Simulation summary

Q: What does r2SCAN with semicore states give for an O atom (bonded to 2 Ga and 2 Zn at 1.88 to 2.23 Å) in a-InGaZnO4 at a low density of 5.53 g/cm³ (quenched structure 2, no defects) (remark: such values missed their lab check; a learned potential made the glass)?
A: The oxygen-17 quadrupolar coupling C_Q is 3.97 MHz.

Q: What does harmonic transition-state theory on optB88-vdW//rev-vdW-DF2 give for the reaction CH3C(O)NCH2* + O* → CH3C(O)NCH* + OH* on Ru(0001) (remark: the same calculation in rev-vdW-DF2 missed its lab check on barriers)?
A: The log10(k_f/s⁻¹) at 200 °C, per site at unit coverages is -3.8, the log10(k_f/s⁻¹) at 300 °C, per site at unit coverages is -0.8, the log10(k_f/s⁻¹) at 400 °C, per site at unit coverages is 1.3 and the log10 of the backward rate constant in site⁻¹ s⁻¹ at 300 °C and unit coverages is 5.1.

Task: estimate the HSE06 + Boltzmann transport with a constant relaxation time result for PtLu in Pnma (r²SCAN geometry, b < c < a setting) (remark: the same calculation in r2SCAN missed its lab check on Hall coefficients for a constant mean free path; a component's sign depends on the scattering that is assumed).
Answer: ordinary low-field Hall coefficient R_H for B ∥ a at 295 K (negative for electrons) 0.319 ×10⁻¹⁰ m³/C, ordinary low-field Hall coefficient R_H for B ∥ b at 295 K (negative for electrons) 0.464 ×10⁻¹⁰ m³/C, R_H (ordinary, B → 0, B ∥ c, T = 295 K, negative if electron-like) 1.60 ×10⁻¹⁰ m³/C and low-field ordinary Hall constant at 295 K, averaged over field directions (positive if hole-like) 0.793 ×10⁻¹⁰ m³/C

Task: estimate the r2SCAN on r2SCAN+rVV10 geometries result for a Cl atom (bonded to Sn of the surface) of the adsorbed product of the step HfCl4 → HfCl3* + Cl* on bare rutile-phase SnO2 (110) substrate (surface concentration Γ = 0.78 nm⁻²) (remark: the product may have lower forms).
Answer: atoms-in-molecules (AIM) charge on Cl in the ground state -0.58 e, Bader charge on Cl in the core-hole state, including the charge of the hole 0.10 e and ΔN_Bader of the adsorbate (core-hole state minus ground state, overestimates charge transfer) 0.26

Q: What does r2SCAN ΔSCF on r2SCAN+rVV10 geometries give for a Co atom (bonded to 7 C, and to 2 Ir of the surface) of intact adsorbed CoCp(CO)2 on Ir(111), with a quarter layer of O in fcc hollows (2×2) (coverage 0.98 per nm²) (remark: not checked against measurements; partly dissociated, with a bond stretched by over 18%; at best metastable, as a reacted form is lower; a bond of the surface opens; less sure for a transition metal in a compound)?
A: The core-level Co 2p3/2 binding-energy shift (relative to Co bonded to 7 C in gaseous CoCp(CO)2, after adding the adsorbate-free surface's work function) is -2.03 eV, the initial-state part of the Co 2p3/2 shift (relative to Co bonded to 7 C in gaseous CoCp(CO)2, after adding the adsorbate-free surface's work function) is 1.20 eV and the final-state (screening) part of the Co 2p3/2 shift (relative to Co bonded to 7 C in gaseous CoCp(CO)2, after adding the adsorbate-free surface's work function) is -3.23 eV.

Task: estimate the ωB97M-V/SMD//B3LYP-D4 with no outer waters and a literature proton hydration energy result for the aqueous equilibrium [MoO3F(H2O)]⁻ ⇌ [MoO3F(OH)]²⁻ + H⁺ (remark: this method missed its lab check; the method's mean absolute error on like measurements is 4.1 log units).
Answer: acid dissociation constant (pKa) at 25 °C 10.2 and standard Gibbs free energy of reaction at 25 °C 58.1 kJ mol⁻¹

Q: What does HSE06 ΔSCF on r2SCAN+rVV10 geometries give for a Si atom (in C5H15N2Si; bonded to 2 N and C, and to O of the surface) of the adsorbed product of the step O-H* + SiMe2(NMe2)2 → O-SiMe(NMe2)2* + CH4 on amorphous SiO2 with 4.1 OH per nm² (coverage 0.69 per nm²) (remark: not checked against measurements; one small patch, and a learned potential made the glass; the surface is metastable, as it has a lower form; the product may have lower forms)?
A: The Si 2p3/2 XPS peak shift in binding energy, referenced to the Si site bonded to 2 N and 2 C in SiMe2(NMe2)2 gas is 1.12 eV.

Task: estimate the r²SCAN result for a Zn atom (bonded to 5 O; 2.93 Å from the defect) at interstitial H (charge -1; as a hydroxyl; nearest metals Zn at 2.3 Å, Zn at 2.4 Å, Ga at 2.4 Å, Zn at 2.7 Å and Zn at 2.9 Å) in amorphous In-Ga-Zn oxide (In:Ga:Zn = 1:3:6) (remark: such values missed their lab check; a learned potential made the glass; metals trap two of the electrons, and in HSE06 such forms are almost never as stable as charge +1).
Answer: ⁶⁷Zn quadrupole coupling C_Q (eQV_zz/h) 22.0 MHz and EFG asymmetry parameter η 0.23

Task: estimate the HISS result for missing O atom near the interface of amorphous ZrO2 with amorphous Al2O3 (4.2 Å from interface 2 in a-Al2O3, coordinated by 3 Al) (remark: one site in one model; one charge is only metastable; includes a wider rearrangement of the stack; a lower structure may be missing; the same calculation in HSE06 missed its lab check).
Answer: E_t − E_v (+2/+1), a-ZrO2 6.06 eV

Task: estimate the HSE06 ΔSCF on r2SCAN+rVV10 geometries result for an O atom (in C5H8O2; bonded to H and C; accepting an H bond from O, donating an H bond to O) of reacted acetylacetone (enol) (inserted into a surface Si-Si bond) on Si(100)-2×1 surface saturated with H–Si–Si–OH dimers, all oriented the same way within a row (surface concentration Γ = 0.85 nm⁻²) (remark: not checked against measurements; other products may be lower).
Answer: core-level O 1s binding-energy shift (relative to O bonded to H and C in gaseous Hacac) -1.07 eV

Task: estimate the PBEsol ΔSCF on r2SCAN geometries result for Sn on Mg's site in MgO in Fm-3m (charge 0, atom: O with 5 Mg at 1.97 to 2.15 Å and 1 Sn at 2.31 Å, 2.3 Å from the defect) (remark: such values missed their lab check; less sure, as charge may have moved towards the hole).
Answer: ΔBE(O 1s) vs. defect-free bulk -0.51 eV

Task: estimate the scalar-relativistic r2SCAN result for the isolated neutral C–Au diatomic system (lowest-energy state found, classical scattering from the repulsive branch, C incident on Au at rest, as a function of laboratory energy) (remark: not checked against measurements).
Answer: nuclear stopping cross-section ε_n at an incident energy of 106 eV 30.9 eV Å², nuclear stopping cross-section ε_n at an incident energy of 318 eV 56.9 eV Å², nuclear stopping cross-section ε_n at an incident energy of 1061 eV 96.6 eV Å² and nuclear stopping cross-section ε_n at an incident energy of 3183 eV 135 eV Å²

Task: estimate the B2GP-PLYP-D3(BJ)//ωB97X-D3(BJ) result for electron-impact ion-pair formation from gas-phase SnH3F giving SnH2F⁺ and H⁻ (remark: not checked against measurements).
Answer: minimum energy thermochemically required for the reaction at 0 K 10.64 eV

Q: What does rev-vdW-DF2 give for NH3 on the bare copper (100) surface (adsorbed without dissociation, 0.99/nm²) (remark: the same calculation in r2SCAN+rVV10 missed its lab check)?
A: The electronic adsorption energy ΔE_ads, exothermic negative is -0.76 eV.

Task: estimate the HSE06 + Boltzmann transport with a constant relaxation time result for Ca3Tl5 in Cmcm (r2SCAN structure, axes b < a < c) (remark: the same calculation in r2SCAN missed its lab check on Hall coefficients for a constant mean free path; a component's sign depends on the scattering that is assumed).
Answer: ordinary low-field Hall coefficient R_H for B ∥ a at 295 K (negative for electrons) -5.53 ×10⁻¹⁰ m³/C, ordinary low-field Hall coefficient R_H for B ∥ b at 295 K (negative for electrons) 3.77 ×10⁻¹⁰ m³/C, R_H (ordinary, B → 0, B ∥ c, T = 295 K, negative if electron-like) -2.54 ×10⁻¹⁰ m³/C and low-field ordinary Hall constant at 295 K, averaged over field directions (positive if hole-like) -1.43 ×10⁻¹⁰ m³/C

Q: What does r2SCAN+rVV10 give for SiCl4 on the bare molybdenum (110) surface (adsorbed without dissociation, 0.89/nm²) (remark: at best metastable, as a reacted form is lower in r2SCAN+rVV10)?
A: The shortest interfacial Cl-Mo bond, adsorbate Cl to substrate Mo is 2.75 Å and the maximum change in Si–Cl bond length upon adsorption is 0.025 Å.

Task: estimate the r²SCAN result for an In atom (bonded to 5 O and 1 H; to 5 O without the defect; 2.21 Å from the defect) at an O vacancy holding one H (charge -1; as H on metal; the missing O was bonded to 1 In, 1 Ga and 1 Zn; nearest metals Ga at 2.0 Å, In at 2.1 Å, Zn at 2.4 Å, In at 3.2 Å and Zn at 3.5 Å) in amorphous In-Ga-Zn-O (In:Ga:Zn = 1:1:4) (remark: not checked against measurements; a learned potential made the glass; it may ionize in a larger cell; metals trap two of the electrons, and in HSE06 such forms are almost never as stable as charge +1; without the cell's charged background, about 0.2 eV higher per unit of positive charge; with the core hole its sign may differ).
Answer: In 1s binding energy shift without final-state effects, relative to the In average in the defect-free film 0.03 eV and initial-state indium 1s core-electron binding energy minus that of the same atom without the defect -0.05 eV

Q: What does PBEsol ΔSCF on r2SCAN+rVV10 geometries give for a surface Al atom (bonded to 6 Ni and 3 Al, and to F of the adsorbate; 0.1 Å above the adsorbate-free surface's top heavy atom) beside reacted CF2 (split into CF (on Al and Ni) and F (on Al)) on bare NiAl(110) (coverage 1.08 per nm²) (remark: its lab check passed, but had no case like this; its calibration, in a metal, may not carry over; other products may be lower)?
A: The Al 2p3/2 core-level binding energy (CLBE, Fermi-level reference, aligned to one measured peak) is 72.92 eV.

Q: What does HSE06 (relaxed in HSE06) give for oxygen vacancy (V_O) in amorphous indium gallium zinc oxide with In:Ga:Zn = 2:1:3 (remark: a learned potential made the glass; not checked against measurements; the RPA puts such levels lower in energy; some of its traps are shallow in r2SCAN, and may ionise in a larger cell)?
A: The spread (σ) between samples of the ε(+2/0) level, each charge at its own most stable site is 0.17 eV.

Task: estimate the B2GP-PLYP-D3(BJ)//ωB97X-D3(BJ) result for gaseous InF2(OH) (name: difluoro(hydroxo)indium) (remark: not checked against measurements).
Answer: vertical IE 12.35 eV, adiabatic ionisation potential (AIP) 11.20 eV, VEA 1.08 eV, EA (adiabatic) 2.06 eV and first VDE of the corresponding monoanion 3.16 eV

Task: estimate the r2SCAN with a full core hole result for an O atom (neighbours Ga at 1.91 Å (which has 4 O), In at 2.16 Å (5 O), In at 2.18 Å (6 O), In at 2.33 Å (6 O); 2.5 Å from the defect) at an O vacancy (charge 0; the missing O was bonded to 3 In and 1 Ga; nearest metals In at 2.1 Å, In at 2.1 Å, Ga at 2.2 Å, In at 2.4 Å and In at 2.6 Å) in amorphous In-Ga-Zn-O (In:Ga:Zn = 3:1:1) (remark: such values missed their lab check; a learned potential made the glass; it may ionize in a larger cell).
Answer: O K-edge XAS onset shift vs. the same atom in the defect-free structure -0.61 eV and shift in the center of gravity of the O K-edge absorption relative to the same atom without the defect 0.01 eV

Task: estimate the r2SCAN+rVV10//rev-vdW-DF2 result for the elementary step Mo(NH2)(OH)* → MoO(NH2)* + H* on β-Mo2N(001) (Mo/N termination) (remark: the same calculation in rev-vdW-DF2 missed its lab check; the program warned about an electronic state).
Answer: barrier height from the adsorbed reactant to the transition state 0.83 eV

Task: estimate the r²SCAN result for vacancy-assisted Zn migration in tantalum disilicide (TaSi2) in P6_222 (at a Si lattice site with a paired Si vacancy, rich limits bounded by the pure elements or by spontaneously forming vacancies, no competing compounds included) (remark: this method missed its lab check; diffusion in real samples may be far faster).
Answer: activation energy for diffusion including vacancy formation in the tantalum-rich limit 2.18 eV and activation energy for diffusion including vacancy formation in the silicon-rich limit 2.87 eV

Q: What does ωB97M-V/C-PCM//B3LYP-D4 give for the aqueous cleavage of the Si-N bond of SiF-NH at a corner of the cage Si4(NH)6, whose other corners bear H (a cluster model of silicon nitride) by HF2⁻ (3 further explicit waters, etchant at 1 mol/L, an alternative to the lowest path found, associative path) (remark: this method missed its lab check; ωB97M-V's Si-N barriers are far below those from measured etch rates)?
A: The Gibbs free energy barrier at 25 °C (largest rise from the reactants or any preceding minimum) is 75.5 kJ mol⁻¹.

Q: What does r²SCAN give for migration of the O interstitial in titanium (Ti) in P6_3/mmc (highest-energy TS for 3D migration, O neighbors: 4 Ti)?
A: The shortest oxygen-titanium distance is 1.90 Å, the distance between the O atom and the closest Ti site of the perfect lattice is 1.64 Å and the O hop length is 2.05 Å.

Task: estimate the PBEsol + Boltzmann transport with a constant relaxation time result for MgAg2Cd in Fm-3m (r2SCAN structure) (remark: the same calculation in r2SCAN missed its lab check on Hall coefficients for a constant mean free path).
Answer: initial slope dρ_H/dB of the ordinary Hall resistivity at 295 K (negative if electron-like) 0.196 ×10⁻¹⁰ m³/C

Task: estimate the RPBE result for the (21-33)-twin boundary in A3-structured Re (remark: not checked against measurements).
Answer: W_sep 5.16 J m⁻²

Task: estimate the RPBE result for missing O atom near the interface of amorphous Al2O3 with amorphous InGaZn4O7 (5.1 Å into the amorphous Al2O3 from interface 2, total charge 0, reaction: the O vacancy + H2 → 2 H on its cations) (remark: one path at one site in one model; not checked against measurements).
Answer: energy change from the isolated neutral site and gaseous H2 to the final state -0.32 eV

Q: What does optB88-vdW//r2SCAN+rVV10 give for the reaction [C4H9S]* + HfCl4 → Cl* + [C4H9S]HfCl3 at a full inhibitor layer of butanethiol (bound by BuSH → C4H9S* + ½ H2; 5.6 per nm²), less one molecule per cell, on pristine TiN(100) (1.78 nm² supercell) (remark: not checked against measurements; from a constrained structure, not a true saddle; the constraint may raise the top; the products lie above the transition state; the reference layer relaxed to a lower form)?
A: The transition-state energy relative to the separated reactants is 0.55 eV.

Task: estimate the rev-vdW-DF2 result for *CH3CH → *CH2CH + *H on the Al/Sc-terminated Al3Sc(111) facet (remark: this method missed its lab check).
Answer: barrier height from the adsorbed reactant to the transition state 1.08 eV

Q: What does B2GP-PLYP-D3(BJ)//ωB97X-D3(BJ) give for the unimolecular gas-phase decomposition of Ga(NH2)3 to Ga(NH2)2 + NH2 (remark: not checked against measurements)?
A: The bond strength (BDE, 0 K) is 3.81 eV.

Task: estimate the B2GP-PLYP-D3(BJ)//ωB97X-D3(BJ) result for the gas-phase dissociative electron attachment e⁻ + Hf(MeCp)(NMe2)2 → Hf(MeCp)(NMe2) + NMe2⁻ (remark: not checked against measurements; a ground state's spin is unsure).
Answer: minimum energy thermochemically required for the reaction at 0 K 3.62 eV